CuMg2Cl6 [C2/m, #12] by HSE06 -> theoretical minimum direct band gap 2.33 eV
Cu2GaAlO2(AsO4)2 [P21, #4] by HSE06 -> theoretical minimum direct band gap 4.41 eV
CdScF5 [C2/c, #15] by HSE06 -> theoretical minimum direct band gap 7.22 eV, theoretical E_g^SOC 7.21 eV
germanium ditelluride (GeTe2) [I-42d, #122] by GW (G0W0@r²SCAN) -> theoretical minimum direct band gap 1.72 eV, VBM quasiparticle weight Z 0.75, Z_CBM 0.77, theoretical E_g^SOC 0.80 eV, theoretical lowest direct bandgap including spin-orbit interaction 1.45 eV [experimental value: GeTe2 (phase not stated): optical gap = 0.81 eV (film, annealed at 120 °C, partly crystallised, Tauc plot)]